Simulation summary

Formula  Case  Functional  Remark  Result
manganese diffusing along a symmetric Σ3 (111)[11̄0] tilt grain boundary in BCC molybdenum  -  PBEsol  the same calculation in r2SCAN missed its lab check  energy of substitutional Mn above the most favourable Mn configuration there 0.00 eV; ΔE(Mn_Mo–V_Mo) vs. the lowest-energy Mn configuration there 0.87 eV; energy of interstitial or interstitialcy Mn above the most favourable Mn configuration there 0.08 eV
Mn diffusion in bulk fcc Rh  -  RPBE  the same calculation in r2SCAN missed its lab check  energy of substitutional Mn above the most favourable Mn configuration there 0.00 eV; ΔE(Mn_Rh–V_Rh) vs. the lowest-energy Mn configuration there 1.67 eV
manganese diffusing along a symmetric Σ3 (112)[11̄0] tilt boundary in FCC copper  -  RPBE  the same calculation in r2SCAN missed its lab check  energy of substitutional Mn above the most favourable Mn configuration there 0.00 eV; ΔE(Mn_Cu–V_Cu) vs. the lowest-energy Mn configuration there 0.68 eV; energy of interstitial or interstitialcy Mn above the most favourable Mn configuration there 1.06 eV
Mn diffusion along the coincidence interface of Cu(111) with C-terminated 3C-SiC(-1-1-1)  matched at 13:9 surface cells, rotated by 13.9°, SiC strained by -1.4% and -1.4%  r²SCAN  this method missed its lab check; an idealized interface  energy of substitutional Mn above the most favourable Mn configuration there 0.00 eV; ΔE(Mn_Cu–V_Cu) vs. the lowest-energy Mn configuration there 0.43 eV
Mn diffusion along the coherent interface of Cu(111) with two sheets of h-BN  1:1 lattice match, 0° rotation, strains of 0.7% and 0.7% in BN  RPBE+D4  the same calculation in r2SCAN missed its lab check; an idealized interface  energy of substitutional Mn above the most favourable Mn configuration there 0.00 eV; ΔE(Mn_Cu–V_Cu) vs. the lowest-energy Mn configuration there 1.15 eV; energy of interstitial or interstitialcy Mn above the most favourable Mn configuration there 1.45 eV